Simulation summary

triclinic ordered InAs0.75Sb0.25 (space group P1), selenium replacing antimony (Se_Sb), 1 in 4
functional: r²SCAN
remark: doubtful
substitution energy: -0.4 eV

As2Se3 (space group C2/m), Ti substituting for As (3-fold site), 1 in 12
functional: DFT-LDA
remark: doubtful: it includes the strain energy of another functional's geometry
substitution energy: -1.7 eV

hexagonal Hf5Si3 (space group P6_3/mcm), nickel replacing silicon (Ni_Si), 1 in 12
functional: GGA-PBEsol
substitution energy: 1.7 eV

Ti3InN (space group Cmmm), B substituting for N, 1 in 6
functional: HSE
substitution energy: 2.8 eV

orthorhombic magnesium selenate (space group Pnma), gold replacing magnesium (Au_Mg), 1 in 8
functional: GGA-PBEsol
substitution energy: 7.3 eV

Zn3Se2Te (space group Imm2), I substituting for Se, 1 in 10
functional: r2SCAN+D4+SOC
remark: doubtful: it includes the strain energy of another functional's geometry
substitution energy: 2.1 eV

rhombohedral SrPd2Bi (space group R-3m), phosphorus replacing bismuth (P_Bi), 1 in 8
functional: WC
remark: doubtful: it includes the strain energy of another functional's geometry
substitution energy: -0.3 eV

monoclinic sulfur(VI) oxide (space group P2_1/c), niobium replacing sulfur (Nb_S), 1 in 8
functional: GGA-PBEsol
remark: doubtful: it includes the strain energy of another functional's geometry
substitution energy: -3.1 eV

tetragonal Sc2RuPd (space group P4/mmm), niobium replacing scandium (Nb_Sc), 1 in 16
functional: r2SCAN+SOC
substitution energy: 1.1 eV

monoclinic Ge2Sb2SeTe4 (space group Cm), lead replacing antimony (Pb_Sb) (next to 2 Se and 4 Te), 1 in 8
functional: r2SCAN+rVV10
remark: doubtful
substitution energy: -0.6 eV

CuAl2-type iron distannide, iridium replacing iron (Ir_Fe), 1 in 8
functional: optB88-vdW
remark: not the ground state; doubtful: it includes the strain energy of another functional's geometry
substitution energy: -0.6 eV

tetragonal HfTaV2Ge2 (space group P4mm), zirconium replacing hafnium (Zr_Hf), 1 in 4
functional: GGA-PBEsol
substitution energy: -0.1 eV

rhombohedral Au2CuSn (space group R3m), platinum replacing gold (Pt_Au) (10-fold site), 1 in 16
functional: r²SCAN
substitution energy: -0.6 eV

monoclinic calcium monoaluminate (space group P2_1/m), rhenium replacing aluminum (Re_Al) (site 1 of 2), 1 in 8
functional: HSE
remark: doubtful: it includes the strain energy of another functional's geometry
substitution energy: 7.0 eV

monoclinic Mg2Cd3Se2Te3 (space group Cm), antimony replacing tellurium (Sb_Te) (site 2 of 3), 1 in 9
functional: r2SCAN+D3(BJ)
remark: doubtful
substitution energy: 1.9 eV

Cr4AlB6 (space group Cmmm), Ge substituting for Al, 1 in 4
functional: MS0
remark: doubtful: it includes the strain energy of another functional's geometry
substitution energy: 1.4 eV

rocksalt yttrium(III) nitride (space group Fm-3m), platinum replacing yttrium (Pt_Y), 1 in 16
functional: GGA-PBEsol
substitution energy: 6.1 eV

tetragonal AuSn3Sb2 (space group I4/mmm), indium replacing tin (In_Sn) (next to 4 Au and 2 Sb), 1 in 15
functional: MACE-MPA-0 (machine-learned potential)
substitution energy: 0.0 eV

tetragonal PtAu2 (space group I4/mmm), nickel replacing platinum (Ni_Pt), 1 in 9
functional: optB88-vdW
remark: doubtful: it includes the strain energy of another functional's geometry
substitution energy: 0.1 eV

orthorhombic CaTiO3 (space group Pnma), Bi substituting for Ti, 1 in 8
functional: r2SCAN+D3(BJ)
substitution energy: 8.7 eV

monoclinic Ba3Zn2Sn2 (space group C2/m), strontium replacing barium (Sr_Ba) (8-fold site), 1 in 12
functional: r²SCAN
substitution energy: 0.0 eV

cubic Au4Sn3 (space group I-43d), bismuth replacing tin (Bi_Sn), 1 in 12
functional: GGA-PBEsol
substitution energy: 0.3 eV

orthorhombic TaNbMoAl9 (space group Fmm2), iron replacing aluminum (Fe_Al) (next to 8 Al, 2 Nb and 2 Ta), 1 in 27
functional: HSE
substitution energy: 0.1 eV

orthorhombic Hf2TiNi4Si4 (space group Immm), cobalt replacing nickel (Co_Ni), 1 in 12
functional: HSE
substitution energy: 0.7 eV